Simulation summary

We ran PBEsol on a neutral Zr-on-Sc antisite (3-fold site) in rhombohedral ZrSc₈N₆ (R-3) (30-site supercell) and found that its density of states within about 0.4 eV of the Fermi energy is 0.366 states/eV per atom.